Calculated properties

thermal ALD of TiN on N/Ti-terminated TiN(100) from Ti(CH3)2Cp2, then (CH3)3CNH2 (doses: 10 Pa for 2 s then 100 Pa for 10 s, with 5 s purges) was studied in a mean-field microkinetic model on RPBE//rev-vdW-DF2 (worse than guessing on published processes) (remark: this model missed its lab check; the model lacks some of a nitride's states, so a lack of growth may be false; the model has no sink for the precursor's carbon, so any that stays limits growth; no growth of TiN; that may be false, as this functional puts deposition too far uphill), where its net N deposition per ALD cycle at 400 °C equals 0.00 atoms/nm² and its net Ti deposition per ALD cycle at 400 °C equals 0.00 atoms/nm².
thermal ALD of TaN on N-terminated ε-TaN(10-11) from TaI5, then NH3, then H2 (doses: 10 Pa for 2 s then 100 Pa for 10 s then 100 Pa for 10 s, with 5 s purges) was studied in a mean-field microkinetic model on optB88-vdW//rev-vdW-DF2 (worse than guessing on published processes) (remark: this model missed its lab check; the model lacks some of a nitride's states, so a lack of growth may be false; no growth of TaN; that may be false, as this functional puts deposition too far uphill), where its net N deposition per ALD cycle at 100 °C equals 0.00 atoms/nm², its net Ta deposition per ALD cycle at 100 °C equals 0.00 atoms/nm², its net N deposition per ALD cycle at 300 °C equals 0.069 atoms/nm² and its net Ta deposition per ALD cycle at 300 °C equals 0.043 atoms/nm².